Computed values

Within HSE06 hybrid DFT, Ni_Zr in monoclinic zirconium(IV) oxide (total spin moment of 1 μB in the +1 charge state and 2 μB in the 0 charge state) (remark: the same atoms are lower as another defect; the host also self-traps holes; such barriers missed their lab check, and real ones can be far lower) is found to have a classical thermal barrier for hole capture from the 1D configuration-coordinate model, starting charge state 0 of 0.04 eV and a Marcus hole-capture barrier, q = 0 of 0.04 eV.
The Si_i–Au_Si complex in diamond cubic elemental silicon (net spin moment: 1 μB for charge 0, 0 μB for charge -1, metastable defect configuration for charge 0) was studied in HSE06 hybrid DFT (remark: it has rearranged away from the named sites; one charge is never the lowest (negative U); the carrier changes its orbital on the way; one vibration describes it poorly; such barriers missed their lab check, and real ones can be far lower), where its classical thermal barrier for electron capture from the 1D configuration-coordinate model, starting charge state 0 equals 0.06 eV and its Marcus barrier height for electron trapping at the defect with charge 0 equals 0.01 eV.
Within r2SCAN meta-GGA, the V_Si–P_Ge complex in zinc blende Si0.5Ge0.5 (atomically ordered alloy, net magnetization 1 μB/cell (q = 0), 2 μB/cell (q = -1)) (remark: the spin is unsure; such barriers missed their lab check, and real ones can be far lower) is found to have a classical thermal barrier for electron capture from the 1D configuration-coordinate model, starting charge state 0 of 0.36 eV, a Marcus barrier height for electron trapping at the defect with charge 0 of 0.47 eV and a Marcus hole-capture barrier, q = -1 of 0.11 eV.
Within DD-r2SCAN, interstitial N in HfZrO4 [Pc] (net spin 1 μB at charge +2 and 0 μB at charge +1, in a metastable form at charge +1) (remark: the host also self-traps holes; from an extrapolated curve; such barriers missed their lab check, and real ones can be far lower) is found to have a classical thermal barrier for hole capture from the 1D configuration-coordinate model, starting charge state +1 of 0.03 eV.
The V_Ga–S_O complex in beta-gallium sesquioxide [#12] (4 O around the Ga site (mean 1.84 Å) and 3 Ga around the O site (mean 1.87 Å), M = 0 μ_B for charge +3, 1 μ_B for charge +2) was studied in HSE06 hybrid DFT (remark: it has rearranged away from the named sites; the same atoms are lower as another defect; one charge is never the lowest (negative U); one vibration describes it poorly; from an extrapolated curve; such barriers missed their lab check, and real ones can be far lower), where its classical thermal barrier for electron capture from the 1D configuration-coordinate model, starting charge state +3 equals 0.10 eV and its Marcus barrier height for electron trapping at the defect with charge +3 equals 0.10 eV.
Within HISS, the Ge_Ga–F_N complex in wurtzite gallium mononitride [#186] (total spin moment of 0 μB in the +3 charge state and 1 μB in the +2 charge state) (remark: one charge is never the lowest (negative U); the pair isn't bound at some charges; one vibration describes it poorly; the carrier changes its orbital on the way; from an extrapolated curve; such barriers missed their lab check, and real ones can be far lower) is found to have a classical thermal barrier for electron capture from the 1D configuration-coordinate model, starting charge state +3 of 0.00 eV, a Marcus barrier height for electron trapping at the defect with charge +3 of 0.01 eV and a Marcus hole-capture barrier, q = +2 of 0.00 eV.
Within HISS, Ag_In in zinc blende indium monophosphide [#216] (total spin moment of 1 μB in the -1 charge state and 0 μB in the -2 charge state) (remark: from an extrapolated curve; such barriers missed their lab check, and real ones can be far lower) is found to have a classical thermal barrier for hole capture from the 1D configuration-coordinate model, starting charge state -2 of 0.70 eV.
Within HSE06 hybrid DFT, N_i in 3C-carborundum (total spin moment of 1 μB in the +2 charge state and 0 μB in the +1 charge state) (remark: the spin is unsure; such barriers missed their lab check, and real ones can be far lower) is found to have a classical thermal barrier for electron capture from the 1D configuration-coordinate model, starting charge state +2 of 0.93 eV, a Marcus barrier height for electron trapping at the defect with charge +2 of 0.81 eV, a classical thermal barrier for hole capture from the 1D configuration-coordinate model, starting charge state +1 of 0.00 eV and a Marcus hole-capture barrier, q = +1 of 0.01 eV.